DFT results

* cubic Cu7Ag [Fm-3m]: r2SCAN ΔH_f 0.07 eV per atom
* tetragonal AuCuBi2O2Se2 [P-4m2]: r2SCAN ΔH_f -0.65 eV per atom
* rhombohedral Pb3Hg2Te5 [R-3m]: PET-OMat-S (machine-learned potential) ΔH_f -0.23 eV per atom
* hexagonal TiNiAl [P63/mmc]: PET-OMat-S (machine-learned potential) ΔH_f -0.51 eV per atom
* monoclinic KTlIn2Cl4 [P2/m]: HSE06 (remark: doubtful: it includes the strain energy of another functional's geometry) ΔH_f -1.17 eV per atom
* rhombohedral Sc2Rh4ZnPb [R-3m]: PBEsol ΔH_f -0.71 eV per atom
* hexagonal La3CuTiS7 [P63]: PBEsol ΔH_f -1.81 eV per atom
* triclinic C8H6N2O2Se4 [P-1]: r2SCAN+D3(BJ) ΔH_f -0.10 eV per atom
* UGeSe [I4/mmm]: MACE-MPA-0 (machine-learned potential) ΔH_f -0.80 eV per atom
* monoclinic K7Ag5Sb4O16 [P2]: OFR2 (remark: doubtful: it includes the strain energy of another functional's geometry) ΔH_f -1.28 eV per atom
* rhombohedral Sc4PtCo2Ga [R-3m]: PET-OMat-S (machine-learned potential) ΔH_f -0.62 eV per atom
* tetragonal Ti2MnIr2PdSn2 [P-4m2]: PET-OMat-S (machine-learned potential) ΔH_f -0.49 eV per atom
* orthorhombic Zn2Cd2SSe2Te [Amm2]: MACE-MPA-0 (machine-learned potential) ΔH_f -0.60 eV per atom
* Sc2SnSb [Cmcm]: r2SCAN ΔH_f -0.90 eV per atom
* monoclinic AuSi4Sb2 [C2/m]: rev-vdW-DF2 (remark: doubtful: it includes the strain energy of another functional's geometry) ΔH_f 0.25 eV per atom
* Ca3Hf2Se7 [I4/mmm]: MACE-MPA-0 (machine-learned potential) ΔH_f -1.44 eV per atom
* trigonal Ba2Ag6In [P-3m1]: r2SCAN+D4+SOC ΔH_f -0.18 eV per atom
* tetragonal Nb2TaVSi4Sb4 [I4mm]: PET-OMat-S (machine-learned potential) ΔH_f -0.34 eV per atom
* Sn2GeC5 [Imm2]: HSE06 (remark: doubtful: it includes the strain energy of another functional's geometry) ΔH_f 1.10 eV per atom
* monoclinic Mg5ZnS4TeSe [Pm]: PBEsol ΔH_f -1.16 eV per atom
* orthorhombic PdHgIn4 [Imma]: BEEF-vdW (remark: doubtful: it includes the strain energy of another functional's geometry) ΔH_f -0.08 eV per atom
* orthorhombic W5V3 [Cmmm]: AM05 (remark: doubtful: it includes the strain energy of another functional's geometry) ΔH_f -0.08 eV per atom
* rhombohedral KZrTe2 [R3m]: r2SCAN ΔH_f -1.16 eV per atom
* triclinic C18H4Cl4As4S4 [P-1]: r2SCAN+D3(BJ) ΔH_f 0.14 eV per atom